First-principles data

Compound & Symmetry & Case & Functional & Remark & Theoretical band gap [eV] \\
\hline
Na$_{2}$YSbTe$_{4}$ & No. 10 & - & DD-r2SCANH & - & 1.6 \\
Ga$_{2}$AlPTe$_{3}$ & No. 8 & - & optB86b-vdW & doubtful: the gap is so narrow that the bands may be crossed or inverted & 0.0 \\
Lu2GeMoO8 & I-4 & on the lattice of La2GeMoO8 & HSE06 hybrid DFT & - & 3.7 \\
NbCoNiAl & No. 216 & at 6 GPa & HSE06 hybrid DFT & - & 0.0 \\